DFT results

Crystal & Symmetry & Case & Method & Remark & Result \\
\hline
MoS4V & Pm, monoclinic & with the lattice vectors of ZrMoS4 & r2SCAN+D3(BJ) & - & mean density of states in a window of roughly ±0.2 eV centred on EF 0.469 states/eV per atom \\
Co4MnSc & F-43m, cubic & - & GAM & - & magnetization M 1.65 μ_B/atom \\
Al3Cu2 & P-3m1, trigonal & uniaxial strain ε = -1% along [11-20] & HSE06 & - & mean density of states in a window of roughly ±0.2 eV centred on EF 0.204 states/eV per atom; elastic strain energy 0.600 meV/atom; uniaxial normal stress (compression negative) -1.095 GPa \\
strontium dibromide & P4_2/mnm, tetragonal & - & DD-r2SCANH & - & calculated Eg 7.25 eV \\
CN3Zr4 & Cmmm, orthorhombic & - & HSE06 & - & atomic volume 12.1 Å^3/atom \\
Ca2Hf3O8 & C2/m, monoclinic & +1.5% [100]/[010] shear strain & PBEsol & - & elastic strain energy 0.327 meV/atom; shear stress 0.502 GPa \\
HRb3Te & Pm-3m, cubic & - & rSCAN & doubtful: it includes the strain energy of another functional's geometry & E_f -0.80 eV atom⁻¹ \\
Co3Ni & Pm-3m, cubic & at 6 GPa & HISS & - & mean density of states in a window of roughly ±0.2 eV centred on EF 0.366 states/eV per atom; spin polarization around the Fermi energy -34.49 %; largest atomic spin magnetic moment 2.169 Bohr magnetons \\
InBNAs & R3m & - & PBEsol & - & E_f -0.11 eV atom⁻¹ \\
HfTiCu & I4mm & -1.5% uniaxial strain along [100] & r²SCAN & - & mean density of states in a window of roughly ±0.2 eV centred on EF 0.489 states/eV per atom; mean Fermi velocity ⟨vF⟩ 3.597 10⁵ m/s; elastic strain energy 1.653 meV/atom; uniaxial normal stress (compression negative) -2.237 GPa \\
omega-elemental iron & P6/mmm, hexagonal & - & MACE-MPA-0 (machine-learned potential) & without LO-TO splitting & highest Γ-point phonon frequency 199 1/cm \\
SSeSn4Te2 & R3m, rhombohedral & biaxially strained by +3.6% in the (11-20) plane & r²SCAN & doubtful: the cells may differ in a second way, such as a distortion that only some of them made, so their differences needn't come from the stated change & nearest-neighbor distance averaged over all atoms 2.904 angstrom; d_min(Se–first shell) 2.862 angstrom; longest Se–neighbour distance in the first coordination sphere 3.479 angstrom \\
Hg3Mg2Se3Te2 & R3m, rhombohedral & - & r²SCAN & - & lattice constant a 4.445 angstrom; lattice parameter c 53.86 angstrom; ρ 6.175 g cm⁻³; nearest-neighbor distance averaged over all atoms 2.668 angstrom; d_min(Se–first shell) 2.571 angstrom; longest Se–neighbour distance in the first coordination sphere 2.706 angstrom \\
Ga2MgN4Sn & Pmm2, orthorhombic & - & LDA & - & bulk modulus B 161 GPa \\
pyrite-type PtP2 & Pa-3 & - & MS-PBEl & - & calculated Eg 1.47 eV \\
Pt & Im-3m & - & PET-OMAD-S (machine-learned potential) & - & total energy with respect to the face-centered cubic phase 111.4 meV/atom \\
NZnZr2 & R-3m, rhombohedral & - & r²SCAN & - & mean density of states in a window of roughly ±0.2 eV centred on EF 0.463 states/eV per atom; mean Fermi velocity ⟨vF⟩ 4.006 10⁵ m/s; directionally averaged bare plasma frequency 3.917 eV; bare in-plane plasma frequency ωp,ab 4.156 eV; c-axis unscreened plasma energy 3.389 eV; ρ0λ averaged over transport directions 15.71 10⁻¹⁶ Ω m² \\
BCa2ClN2 & R-3m, rhombohedral & - & PET-OMAD-S (machine-learned potential) & - & bulk modulus B 59 GPa \\
Mg4N6NbTa & Cm, monoclinic & biaxially strained by +0.8% in the (100) plane & r²SCAN & - & lattice constant a 5.911 angstrom; length of lattice vector b 10.21 angstrom; lattice parameter c 5.282 angstrom; ρ 4.743 g cm⁻³; nearest-neighbor distance averaged over all atoms 1.977 angstrom; d_min(Mg–first shell) 2.079 angstrom \\
NbNi2Si2 & I4/mmm, tetragonal & - & PET-OMat-S (machine-learned potential) & - & atomic volume 13.0 Å^3/atom \\
AlBInSb3 & P3m1, trigonal & - & LDA+SOC & - & mean density of states in a window of roughly ±0.2 eV centred on EF 0.092 states/eV per atom \\
SiGe9 & I-4m2 & -0.8% uniaxial strain along [110] & PET-OMAD-S (machine-learned potential) & - & elastic strain energy 0.333 meV/atom; uniaxial normal stress (compression negative) -0.605 GPa \\
TaMo7 & P4/mmm & - & BLYP & - & atomic volume 16.7 Å^3/atom \\
Ba2IP & P-3m1, trigonal & - & TASK & - & calculated direct band gap 2.609 eV \\